Q: What does WC give for digallium pentatelluride (space group I4/m) (-1.2% biaxial strain parallel to (001))?
A: The energy difference ΔE with respect to the unstrained lattice is 1.346 meV atom⁻¹ and the half-trace of the in-plane stress tensor (compression negative) is -0.668 GPa.

Q: What does MACE-MPA-0 (machine-learned potential) give for Ag2 Ge1 Hg1 S2 Te2 (space group C2) (-4.5% strain along [010], no Poisson relaxation)?
A: The energy difference ΔE with respect to the unstrained lattice is 7.770 meV atom⁻¹ and the axial stress under uniaxial loading (tensile positive) is -1.959 GPa.

Task: estimate the LDA result for NaCl-type barium oxide (-1% biaxial strain parallel to (001)).
Answer: energy difference ΔE with respect to the unstrained lattice 2.503 meV atom⁻¹ and half-trace of the in-plane stress tensor (compression negative) -1.901 GPa

Q: What does r2SCAN give for ordered LiZnAs0.5P0.5 (space group Cm) (under uniaxial strain of +2.4% in the [100] direction)?
A: The energy difference ΔE with respect to the unstrained lattice is 2.950 meV atom⁻¹ and the axial stress under uniaxial loading (tensile positive) is 2.463 GPa.